Simulation summary

rVV10 gives Bi1 Cu1 Sb1 (#107) (remark: doubtful: the cell is unstable against strain in DFT) a single-crystal elastic constant C11 of 63.14 GPa, a single-crystal elastic constant C12 of 31.04 GPa, a single-crystal elastic constant C13 of 25.99 GPa, a single-crystal elastic constant C33 of 54.71 GPa and a single-crystal elastic constant C44 of -0.97 GPa.
SOGGA gives Mg1 Na2 S4 Sn1 (#111) (remark: without LO-TO splitting) an ω_max(Γ) of 357 cm^-1.